Calculated properties

Compound  Space group  Case  Theory  Remark  Result  lab value
MoCr2Ge  Ama2  at 3 GPa  GGA-PBEsol  -  density of states within about 0.2 eV of the Fermi level 0.699 states/eV per atom  -
Hf4MnPd3  P4/mmm  -  r2SCAN+rVV10  -  density of states within about 0.2 eV of the Fermi level 0.712 states/eV per atom  -
In3BN2P2  P3m1, trigonal  -1.2% equibiaxial strain in (0001)  HSE  -  density of states within about 0.2 eV of the Fermi level 0.054 states/eV per atom  -
Ti2Mo2C3  R-3m, rhombohedral  -  r2SCAN+D3(BJ)  -  density of states within about 0.2 eV of the Fermi level 0.508 states/eV per atom  -
C15 ZrFe2  Fd-3m  -  LDA  -  density of states within about 0.2 eV of the Fermi level 1.022 states/eV per atom; spin polarisation near the Fermi level -16.31 %; largest spin moment on one atom 1.643 μB  ordered moment = 1.56 μB (MgCu2 type, for Fe)
FeSe  P63/mmc  -  v2-sregTM  -  density of states within about 0.2 eV of the Fermi level 1.002 states/eV per atom; mean Fermi velocity 2.973 10⁵ m/s; spin polarisation near the Fermi level -37.18 %; largest spin moment on one atom 2.071 μB  -
In3AlSb3P  P3m1, trigonal  -  LDA  -  density of states within about 0.2 eV of the Fermi level 0.049 states/eV per atom  -
CeSF  P6_3/mmc, hexagonal  -  GGA-PBEsol  doubtful  density of states within about 0.2 eV of the Fermi level 3.595 states/eV per atom  -